Simulation summary

Q: What does transition-state theory on rev-vdW-DF2//r2SCAN+rVV10 give for the reaction MoCl5 → MoCl4* + Cl* at a full inhibitor layer of (dimethylamino)dimethyl(octyl)silane (bound by SiMe2(nOct)(NMe2) + H* → SiC10H23* + C2H7N; 2.7 per nm²), less one molecule per cell, on a-Al2O3 (7.2 OH/nm²) (1.11 nm² surface unit cell, gas-phase pressure of 10 Pa) (remark: not checked against measurements; energies may be too low, as the slab itself rearranged; from a constrained structure, not a true saddle; one patch of a glass that a learned potential made; the slab has a lower form; the top may be a constrained point on the way into the layer; with estimated vibrations)?
A: The common logarithm of the forward reaction rate coefficient (per second, from the adsorbed state) at 400 °C is 9.0.

Q: What does r2SCAN give for an O atom (bonded to 3 Ga; 2.75 Å from the defect) at an O vacancy (charge +2; the missing O was bonded to 1 In, 2 Ga and 1 Zn; nearest metals Ga at 2.1 Å, Ga at 2.2 Å, In at 2.7 Å, Ga at 3.0 Å and Zn at 3.1 Å) in amorphous In-Ga-Zn-O (In:Ga:Zn = 2:1:1) (remark: not checked against measurements; a learned potential made the glass; includes a lasting rearrangement of the glass; without the cell's charged background, about 0.2 eV higher per unit of positive charge; with the core hole its sign may differ)?
A: The initial-state O 1s core-level binding energy shift relative to the O average in the defect-free film is 0.63 eV and the initial-state ΔBE(O 1s) vs. the same atom without the defect is 0.24 eV.

Q: What does r2SCAN give for an O atom (bonded to 2 In and 2 Ga at 1.89 to 2.47 Å) in amorphous In-Ga-Zn oxide (In:Ga:Zn = 3:1:1) (defect-free, quenched sample 4) (remark: such values missed their lab check; a learned potential made the glass)?
A: The nuclear quadrupole coupling constant C_Q of ¹⁷O is 3.61 MHz and the asymmetry parameter of the nuclear quadrupole interaction is 0.25.

Task: estimate the PBEsol result for orthorhombic Ca2MgPd2 intermetallic in Immm (r2SCAN-optimized geometry with lattice parameters a < b < c).
Answer: G/A (ballistic) across (001) 0.419 ×10¹⁵ S/m², G/A (ballistic) across (100) 0.527 ×10¹⁵ S/m², G/A (ballistic) across (010) 0.519 ×10¹⁵ S/m², G/A (ballistic) across (110) 0.542 ×10¹⁵ S/m², G/A (ballistic) across (101) 0.538 ×10¹⁵ S/m² and G/A (ballistic) across (011) 0.514 ×10¹⁵ S/m²

Q: What does rev-vdW-DF2//r2SCAN+rVV10 give for the reaction O-H* + Hf(NO3)4 → O-Hf(NO3)3* + HNO3 on β-Si3N4(0001) surface with OH and NH densities of 6.0 and 6.0 nm⁻², respectively (supercell area of 1.50 nm²) (remark: r2SCAN+rVV10 missed its lab check on barriers; the slab has a lower form)?
A: The saddle-point energy relative to the isolated reactants is -0.45 eV.

Task: estimate the r2SCAN result for Co on Ge's site at the 30° Shockley partial in Ge in Fd-3m (Burgers vector 1/6⟨112⟩, line along ⟨110⟩, glide plane (111), core structure: glide set, with its core atoms paired along the line, one defect per 16.1 Å of line) (remark: this method missed its lab check in Si).
Answer: Eb to the dislocation (Eb > 0 attractive), EF − E_VBM = 0.09 eV 0.57 eV and Eb to the dislocation (Eb > 0 attractive), EF − E_VBM = 0.23 eV 0.60 eV

Task: estimate the r2SCAN ΔSCF result for C on O's site in monoclinic ZrO2 in P21/c (charge -2, on the O site with 4 Zr at 2.15 to 2.27 Å, atom: C with 4 Zr at 2.12 to 2.17 Å and 3 O at 2.64 to 2.73 Å, part of the defect) (remark: such values missed their lab check).
Answer: initial-state C 1s binding-energy shift with respect to the C interstitial with charge +4 -10.40 eV

Task: estimate the r2SCAN+rVV10//rev-vdW-DF2 result for the reaction Ru(dmpd)* + O* → Ru(CH3C(CH2)CC(CH2)CH3)* + OH* on Ru(10-11) (dmpd: 2,4-dimethylpentadienyl) (remark: the same calculation in rev-vdW-DF2 missed its lab check).
Answer: energy barrier measured from the isolated adsorbed reactants 1.77 eV

Task: estimate the PBEsol result for an ordered alloy with Sc substituting for 1 of 4 Ga atoms in gallium nitride in P6_3mc (WZ structure, P3m1 Ga3ScN4 cell, charge state q = 0, Sc substituted on whole (0001) planes, tension ∥ [0001], other σij = 0).
Answer: Cauchy stress at 1% tensile strain 2.55 GPa, Cauchy stress at 2.5% tensile strain 6.51 GPa, Cauchy stress at 5% tensile strain 13.1 GPa, Cauchy stress at 7.5% tensile strain 19.3 GPa, Cauchy stress at 10% tensile strain 24.5 GPa and Cauchy stress at 12.5% tensile strain 28.2 GPa

Q: What does r2SCAN+rVV10 give for O2 adsorbed on bare Rh(111) (coverage 1.01 per nm², intact)?
A: The shortest O-Rh bond length between adsorbate and surface is 1.96 Å and the largest Δd(O-O) on adsorption is 0.209 Å.

Q: What does a collision-limit estimate on r2SCAN-D4//PBE0-D3(BJ) give for the gas-phase reaction MnI2 → MnI + I (remark: not checked against measurements)?
A: The log10(k∞,max/s⁻¹) at 200 °C is -17.6, the log10(k∞,max/s⁻¹) at 300 °C is -11.7 and the log10(k∞,max/s⁻¹) at 400 °C is -7.5.

Q: What does ωB97M-V/SMD//B3LYP-D4 give for the aqueous cleavage of the Si-N bond of Si(OH)3-NH2 (a cluster model of silicon nitride) by H3PO4 (4 further explicit waters, etchant at 1 mol/L, associative path) (remark: this method missed its lab check; ωB97M-V's Si-N barriers are far below those from measured etch rates)?
A: The gas-phase electronic component of the free-energy barrier at 25 °C is -0.5 kJ/mol, the continuum solvation component of the Gibbs free energy barrier at 25 °C is 37.4 kJ/mol, the ZPE correction to the activation free energy at 25 °C is -12.3 kJ/mol, the ΔH_therm contribution to ΔG‡(25 °C) is 2.3 kJ/mol and the -TΔS term in the Gibbs free energy barrier at 25 °C is -5.5 kJ/mol.

Task: estimate the r2SCAN + a Boltzmann size-effect model result for tetragonal ZrNi2Al5 intermetallic in I4/mmm (monocrystalline with (101) top facet, current flow along [010], zero surface specularity) (remark: not checked against measurements; its bulk resistivity comes from a calculation that missed its lab check).
Answer: ρ_film (5 nm, 295 K) 23.2 uOhm cm, ρ_film (10 nm, 295 K) 17.3 uOhm cm and ρ_film (20 nm, 295 K) 14.0 uOhm cm

Q: What does harmonic transition-state theory on rev-vdW-DF2 give for the Cl dissociation step SiCl3N(C(CH3)(NCH(CH3)2))(CH(CH3)2)(ad) → SiCl2N(C(CH3)(NCH(CH3)2))(CH(CH3)2)(ad) + Cl(ad) on the Co/Si-terminated CoSi(100) slab (remark: this method missed its lab check on barriers)?
A: The base-10 logarithm of the per-site reverse rate constant in s⁻¹ at 300 °C and unit coverages is -6.2 and the log10 of the reactive sticking probability at 300 °C is -2.6.

Task: estimate the optB88-vdW//r2SCAN+rVV10 result for the reaction O-H* + PCl3 → O-PCl2* + HCl on a-Si2N2O with mixed termination (1.7 NH2 + 3.4 OH + 3.4 NH per nm²) (supercell area of 1.18 nm²) (remark: not checked against measurements; its edge-sharing tetrahedra may be unusually reactive; one patch of a glass that a learned potential made; the adsorbed by-product has given its proton to another atom; the slab has a lower form).
Answer: energy change of reaction from isolated reactants to adsorbed products -1.31 eV and energy required to desorb the gaseous product 0.90 eV

Q: What does ωB97M-V/SMD//B3LYP-D4 give for the second transition state (TS2) in the mechanism by which HF cleaves the Si–O bond of SiF3-OSi(OH)3 (a cluster representing SiO2) in water (3 further explicit waters, etchant at 1 mol/L, associative path; at this point: Si-O forms and H transfer)?
A: The WBI(Si–O_leaving) is 0.60, the partial charge on the central Si from IAO population analysis is 2.03 e, the partial charge on the leaving oxygen from intrinsic atomic orbital analysis is -1.02 e and the forming-bond Si–O Wiberg index is 0.10.